Crystal, Case, Theory, Remark, Nuclear quadrupole coupling constant C_Q of ⁶⁷Zn [MHz]
a-InGaZnO4 (cooling rate 3 K/ps), "Zn atom (bonded to 4 O; 3.26 Å from the defect) at interstitial H (charge -1; as a hydroxyl; nearest metals Zn at 2.5 Å, Zn at 2.6 Å, Ga at 2.7 Å, Zn at 2.8 Å and Ga at 3.2 Å)", HSE06 on r2SCAN geometries, "such values missed their lab check; a learned potential made the glass; metals trap two of the electrons, and in HSE06 such forms are almost never as stable as charge +1; includes a lasting rearrangement of the glass", 26.8